First-principles data

Y6MgZn5 (Immm) was studied in DFT (r2SCAN), where its electrons per atom (filled shells, Y 4d) equals 2.5, its band centre from the Fermi level (filled shells, Y 4d) equals -1.60 eV, its electrons per atom (filled shells, Zn 3d) equals 9.9 and its band centre from the Fermi level (filled shells, Zn 3d) equals -7.12 eV.
Within DFT (r2SCAN), Sn<sub>2</sub>Mg<sub>3</sub>Sr (#12) is found to have a mean Bader basin volume (Sr) of 22.6 Å³, a mean Bader basin volume (Mg) of 10.1 Å³ and a mean Bader basin volume (Sn) of 56.1 Å³.
Within DFT (r2SCAN), Sc4RhZn2Ga (R-3m) is found to have a calculated band gap of 0.00 eV.
Within DFT (r2SCAN), CuNa<sub>6</sub>F<sub>8</sub> (#139) is found to have a hole mass (in the ab plane) of 42 m_e and a hole mass (along c) of 19 m_e.
Within DFT (r2SCAN), MgTiO<sub>3</sub> (magnesium titanium trioxide) (#2) is found to have a distance to the next valence band of 0.07 eV.
C6H8MnO4S2 (P21212) was studied in r2SCAN+rVV10, where its hole mass (along b) equals 8.7 m_e and its hole mass (along c) equals 15 m_e.
Co<sub>6</sub>ScP<sub>4</sub> (#187) was studied in DFT (r2SCAN) (remark: metallic, and in good metals electrons carry most of the heat), where its bulk over shear modulus equals 1.95, its longitudinal sound speed equals 7.22 km/s, its transverse sound speed equals 3.99 km/s, its mean sound speed equals 4.44 km/s, its Debye temperature equals 590 K and its minimum lattice thermal conductivity equals 1.7 W/(m K).
Within DFT (r2SCAN), Nb<sub>2</sub>La<sub>2</sub>N<sub>3</sub> (#12) is found to have an elastic constant (C44) of 77.8 GPa, an elastic constant (C55) of 88.9 GPa, an elastic constant (C66) of 89.3 GPa, an elastic constant (C15) of 14.3 GPa, an elastic constant (C25) of -2.8 GPa and an elastic constant (C35) of 20.1 GPa.
AsSO<sub>5</sub> (#2) was studied in DFT (r2SCAN), where its elastic constant (C24) equals 6.5 GPa, its elastic constant (C25) equals 5.7 GPa, its elastic constant (C26) equals 10.0 GPa, its elastic constant (C34) equals -21.0 GPa, its elastic constant (C35) equals -29.0 GPa and its elastic constant (C36) equals 11.2 GPa.
MoLaO<sub>4</sub> (#63) was studied in r2SCAN+U, where its electron effective mass equals 2.40 m_e.
N<sub>3</sub>H<sub>11</sub>VCl<sub>5</sub> (#62) was studied in r2SCAN+U+rVV10, where its electron effective mass equals 6.50 m_e.
Within DFT (r2SCAN), NbTi<sub>2</sub>P<sub>2</sub> (#127) is found to have a formation energy of -1.11 eV/atom.
MgCuSi<sub>4</sub>O<sub>10</sub> (#130) was studied in DFT (r2SCAN), where its electron density of states mass equals 20 m_e, its effective density of conduction states at 300 K equals 2.3e+21 per cm³, its distance to the next conduction band of its spin equals 0.00 eV, its distance to the conduction bottom of the other spin equals 2.26 eV, its hole mass equals 6.2 m_e and its hole density of states mass equals 3.8 m_e.
Ag2AuSb (P4/mmm) was studied in DFT (r2SCAN), where its electrons per atom (filled shells, Ag 4d) equals 9.9, its band centre from the Fermi level (filled shells, Ag 4d) equals -4.90 eV, its electrons per atom (filled shells, Au 5d) equals 9.7, its band centre from the Fermi level (filled shells, Au 5d) equals -4.63 eV, its electrons per atom (filled shells, Sb 5s) equals 1.8 and its band centre from the Fermi level (filled shells, Sb 5s) equals -9.48 eV.
Within r2SCAN shifted to the HSE06 gap, PdCs<sub>3</sub>H<sub>7</sub> (#127) is found to have a refractive index at 589 nm (across c) of 1.87 and a refractive index at 589 nm (along c) of 1.89.
Within DFT (r2SCAN), Zn<sub>3</sub>CuNi<sub>2</sub>Hf<sub>3</sub> (#189) is found to have an elastic constant (C11) of 228 GPa, an elastic constant (C12) of 95.0 GPa, an elastic constant (C13) of 126 GPa, an elastic constant (C33) of 186 GPa and an elastic constant (C44) of 92.1 GPa.
Ni<sub>5</sub>VO<sub>10</sub>B<sub>2</sub> (#26) was studied in r2SCAN+U, where its shear modulus equals 80.8 GPa, its Young's modulus equals 212 GPa, its Poisson ratio equals 0.31, its density equals 5.22 g/cm³, its hydrostatic bulk modulus equals 189 GPa and its universal anisotropy index equals 0.81.
VNbO<sub>4</sub> (#14) was studied in r2SCAN+U, where its electrons per atom (filled shells, Nb 4d) equals 2.5, its band centre from the valence band top (filled shells, Nb 4d) equals -5.37 eV, its electrons per atom (filled shells, V 3d) equals 3.1, its band centre from the valence band top (filled shells, V 3d) equals -2.35 eV, its electrons per atom (filled shells, O 2p) equals 4.9 and its band centre from the valence band top (filled shells, O 2p) equals -4.17 eV.
AuNbTa (#11) was studied in DFT (r2SCAN), where its interband ε2 (3 eV) equals 16 and its interband ε2 (5 eV) equals 12.
Al<sub>2</sub>Zn<sub>3</sub>Ag<sub>3</sub> (#12) was studied in DFT (r2SCAN), where its nearest neighbours (Zn–Zn) equals 2.58 Å, its nearest neighbours (Ag–Zn) equals 2.67 Å and its nearest neighbours (Ag–Al) equals 2.69 Å.
Mg2NiO3 (P-3m1) was studied in r2SCAN+U shifted to the HSE06 gap, where its onset of direct absorption at 1 per μm equals 5.34 eV, its calculated onset above band gap equals 0.26 eV, its onset of direct absorption at 10 per μm equals 5.67 eV, its direct absorption at 589 nm equals 0.00 per μm and its efficiency of an ideal solar cell 0.5 μm thick by direct absorption equals 0.0 %.
Li2ReCl6 (Pnnm) was studied in DFT (r2SCAN), where its energy above hull equals 0.0 meV/atom, its cohesive energy equals 3.47 eV/atom, its density equals 3.49 g/cm³ and its formation energy with spin-orbit coupling equals -1.414 eV/atom.
Within r2SCAN+rVV10, BeRbCsI<sub>4</sub> (#11) is found to have a hole mass (along b) of 0.40 m_e, a hole mass (at 4° from the normal to the bc plane) of 28 m_e and a hole mass (at 4° from c) of 33 m_e.
Ni<sub>3</sub>AsP (#14) was studied in DFT (r2SCAN), where its states at the Fermi level per eV per atom of its element (Ni 3d) equals 0.37, its states at the Fermi level per eV per atom of its element (As 4s) equals 0.052, its states at the Fermi level per eV per atom of its element (As 4p) equals 0.29 and its states at the Fermi level per eV per atom of its element (P 3p) equals 0.24.